formation of Mo* and I* from MoI* on the Mo(110) surface with O preadsorbed at an areal density of 8.0 nm⁻², slab area 1.12 × 10⁻¹⁴ cm² per cell; harmonic transition-state theory on r2SCAN+rVV10//rev-vdW-DF2 (remark: the same calculation in rev-vdW-DF2 missed its lab check on clean surfaces' barriers; the layer rearranges into a higher form than its reference, and a lower one may exist; the barrier may be too high, as the path starts above the reactants' lowest state); log10 of the forward rate constant in s⁻¹ at 200 °C 1.4; log10 of the forward rate constant in s⁻¹ at 300 °C 3.4; log10 of the forward rate constant in s⁻¹ at 400 °C 4.7; common logarithm of the rate constant of the back reaction in s⁻¹ per site, at 300 °C and unit coverages 6.3
dissociation of adsorbed HCOOH into adsorbed COOH and H on Ru(0001) with 1.3 preadsorbed ethylbenzene molecules per nm², 1.59 nm² cell, PhEt: ethylbenzene; harmonic transition-state theory on RPBE//rev-vdW-DF2; log10 of the forward rate constant in s⁻¹ at 200 °C 4.1; log10 of the forward rate constant in s⁻¹ at 300 °C 5.5; log10 of the forward rate constant in s⁻¹ at 400 °C 6.5; common logarithm of the rate constant of the back reaction in s⁻¹ per site, at 300 °C and unit coverages -1.7